First-principles data

r2SCAN meta-GGA run on vasilite (Pd16S7) finished: shear modulus of elasticity = 35 GPa, Young modulus = 97 GPa
r²SCAN+U run on Mg21V2O24 (P2/m) finished: total magnetic moment per atom = 0.00 μB per atom
r²SCAN+rVV10 run on PdK2As2 (Cmcm, no. 63) finished: incompressibility = 25 GPa
r²SCAN+D4 run on CuBiLiSbS4 (Pmn21, no. 31) finished: formation energy from the elements = -0.58 eV/atom